{"compound": "HfOS", "space_group": "P213, no. 198", "method": "r2SCAN shifted to the HSE06 gap", "RI (long-wavelength limit)": 2.49, "high-frequency relative permittivity": 6.18, "refractive index n (λ = 589 nm)": 2.58, "Vd": 23, "photon energy at which the direct absorption coefficient reaches 1 μm⁻¹ [eV]": 4.78, "computed absorption threshold measured from the band-gap energy [eV]": 0.77}
{"compound": "NiCo3F8", "space_group": "P1, no. 1", "method": "HSE06 hybrid DFT", "computed minimum vertical gap between the valence and conduction bands [eV]": 4.90}
{"compound": "MoCoNi", "space_group": "Imm2", "method": "r2SCAN meta-GGA", "Mo 4d PDOS at EF (states/eV/Mo atom)": 0.54, "Co 3d PDOS at EF (states/eV/Co atom)": 0.57, "Ni 3d PDOS at EF (states/eV/Ni atom)": 0.68}
{"compound": "LiPa5Se8", "space_group": "I-4", "method": "r2SCAN meta-GGA", "worst-axis resistivity scaling figure of merit ρ0 × λ [×10⁻¹⁶ Ω m²]": 166, "transport spin polarisation [%]": -14}
{"compound": "CoHf2N2", "space_group": "I4/mmm, no. 139", "method": "r2SCAN meta-GGA", "logarithmic derivative of the magnetic moment with respect to volume": 2.03, "bulk modulus B [GPa]": 254}
{"compound": "Y2NiGa10", "space_group": "I4/mmm, no. 139", "method": "r2SCAN meta-GGA", "400–700 nm absorption cross section per volume of a sphere in water in the small-particle limit [μm²/μm³]": 9.8, "700–1350 nm absorption cross section per volume of a sphere in water in the small-particle limit [μm²/μm³]": 3.8}
{"compound": "HoMoB4", "space_group": "Pbam, no. 55", "method": "r2SCAN meta-GGA", "remark": "4f levels left out", "bandgap pressure coefficient αP [meV/GPa]": -4.8, "computed volume deformation potential of the band gap aV [eV]": 1.09, "computed volume deformation potential of the minimum direct band gap [eV]": 0.71, "bulk modulus B [GPa]": 225}
{"compound": "Ba3NpTi2O9", "space_group": "P-3m1, no. 164", "method": "r2SCAN meta-GGA", "hole effective mass in the ab plane [m0]": 8.9, "hole effective mass along c [m0]": 24}
{"compound": "Pt2Sn5", "space_group": "R-3m, no. 166", "system": "119Sn Mössbauer spectroscopy", "method": "r2SCAN meta-GGA", "mean isomer shift δ with respect to CaSnO3 or SnO2 [mm/s]": 2.23}
{"compound": "BaPd3Sn2", "space_group": "P6mm, no. 183", "method": "r2SCAN meta-GGA", "400–700 nm absorption cross section per volume of a sphere in water in the small-particle limit [μm²/μm³]": 22, "700–1350 nm absorption cross section per volume of a sphere in water in the small-particle limit [μm²/μm³]": 8.3}
{"compound": "BaPt2Al", "space_group": "R-3m", "method": "r2SCAN meta-GGA", "Ba 5d PDOS at EF (states/eV/Ba atom)": 0.34, "Pt 5d PDOS at EF (states/eV/Pt atom)": 0.17, "Al 3p PDOS at EF (states/eV/Al atom)": 0.35}
{"compound": "Mn4BiSb3", "space_group": "Pmm2, no. 25", "method": "r2SCAN meta-GGA", "mean Bader atomic volume of manganese [Å³]": 14.0, "mean Bader atomic volume of bismuth [Å³]": 31.0, "mean Bader atomic volume of antimony [Å³]": 30.5}